Simulation summary

Ca<sub>2</sub>Hg<sub>2</sub>FeO<sub>5</sub> (C2/m)
functional: r2SCAN+U
formation enthalpy: -1.93 eV/atom

Hf3O4NCl (P-3m1)
functional: PBE
formation enthalpy: -2.84 eV/atom

Mg<sub>9</sub>Bi<sub>8</sub> (R-3m)
functional: r2SCAN+rVV10
formation enthalpy: -0.21 eV/atom

La<sub>2</sub>Ni<sub>8</sub>B<sub>2</sub>H (Cmm2)
functional: r2SCAN
formation enthalpy: -0.38 eV/atom